Calculated properties

SevenNet-l3i5 (machine-learned potential) run on Cs2HgPbF6 in P4/mmm, 1 + 1 superlattice finished: E_f = -2.31 eV atom⁻¹
DFT-PBE run on Ta₂WCo in Fm3̄m finished: D(E) averaged from about 0.4 eV below to about 0.4 eV above EF = 0.677 states/eV per atom, degree of spin polarisation around EF = 24.51 %, largest atomic spin magnetic moment = 1.055 Bohr magnetons
PBE+D3(BJ) run on CaMgCd2Cl8 in P2/m, 1 + 1 superlattice finished: electron band mass = 0.46 m_0
HSE06@PBE run on WSSe, sheet, two layers, turned 180°, Se over W (remark: doubtful) finished: electron affinity (EA) = 4.36 eV